Computed values

- InGaAl₂P₄ in P4̄2m, no. 111: DFT-PBEsol static εr 11.9
- RbNaS in P4/nmm, no. 129: r2SCAN+D3(BJ)-ATM static εr 7.4
- KAgMgS₂ in P2/c, no. 13: DFT-r2SCAN static εr 11.0
- SrGa2O4 in P21/m: DFT-PBEsol static εr 13.3; vs experiment: SrGa2O4 (phase not stated): static permittivity = 9.2 (ceramic, at microwave frequency, sintered at 1275 C)
- LiNaAg₂I₄ in I4̄2m, no. 121: DFT-r2SCAN static εr 5.4
- TeSeO₄ in C222₁, no. 20: DFT-PBEsol static εr 54.2
- K2SeI4 in I4/mmm, +2.25% shear strain between [001] and [110]: DFT-PBEsol static εr 8.7
- HgGa2S2Se2 in C2, at 1 GPa: DFT-PBEsol (remark: doubtful) static εr 12.4
- Mg₂Pb₂Se₃Te in Cm, no. 8: DFT-PBEsol static εr 49.1
- RbTlPb₂Cl₆ in R3, no. 146: DFT-PBEsol static εr 16.8
- alpha-boron, +1.2% biaxial strain in the (0001) plane: DFT-PBEsol static εr 9.6; vs experiment: unstrained B (phase not stated): static permittivity = 12 (at radio frequencies, approximate)
- Ba2La4SO7 in R3m: DFT-PBEsol static εr 21.7
- zinc telluride (ZnTe) in F4̄3m, no. 216, +6.75% shear strain between [001] and [110]: DFT-r2SCAN static εr 10.6; vs experiment: unstrained ZnTe (F-43m): static permittivity = 10.1 (300 K)
- PtSiS in Pca2₁, no. 29, at 15 GPa: DFT-PBEsol static εr 18.2
- calcium hexafluoroplumbate (CaPbF₆) in Fm3̄m, no. 225, at 2 GPa: DFT-PBEsol static εr 5.7
- Fr₃HCl₂ in P3̄m1, no. 164: DFT-PBEsol static εr 7.7
- cadmium sulphide (CdS) in R3m, no. 160: r2SCAN+D4 static εr 8.8; vs experiment: CdS (wurtzite, P63mc): static permittivity = 9.12 (one of two values listed)
- CsRbYInO4 in P2/m: r2SCAN+D3(BJ) static εr 13.9
- In2LuAlS6 in R3, on the lattice of Y2LuAlS6: DFT-r2SCAN static εr 21.2
- Zn₅S₄Te in I4̄m2, no. 119: DFT-PBEsol (remark: doubtful) static εr 9.8
- rhombohedral potassium niobium oxide, -1% biaxial strain in the (11-20) plane: DFT-r2SCAN static εr 43.4; vs experiment: unstrained KNbO3 (Amm2): static permittivity = 1000 (component relevant to r42)
- SrRuZnH₆ in R3m, no. 160: DFT-PBEsol static εr 18.9
- CdIn₂SiO₆ in R3, no. 146, +0.75% biaxial strain in the (0001) plane: DFT-PBEsol static εr 15.2
- K4Pd2TeSe3 in Cm: DFT-PBEsol (remark: doubtful) static εr 11.3
- BaTlSb in Cmc2₁, no. 36: DFT-PBEsol (remark: doubtful) static εr 18.4
- Al₃Ga₃P₄As₂ in P3m1, no. 156: DFT-PBEsol static εr 12.2
- TaNb₅N₁₀ in Cm, no. 8: DFT-PBEsol (remark: doubtful) static εr 59.0
- B₅P₂AsSb₂ in C2, no. 5: DFT-PBEsol static εr 11.3
- β-germanium(IV) nitride in P6₃/m, no. 176, -3% biaxial strain in the (10-10) plane: DFT-r2SCAN static εr 9.5; vs experiment: Ge3N4 (phase not stated): static permittivity = 6.5 (film)
- Rb2PtSe2 in Immm, +2.4% biaxial strain in the (100) plane: DFT-r2SCAN static εr 9.2
- Cs₂MgH₄ in I4/mmm, no. 139: DFT-r2SCAN static εr 9.2
- BaSrCa4P4 in C2/m: DFT-PBEsol static εr 15.4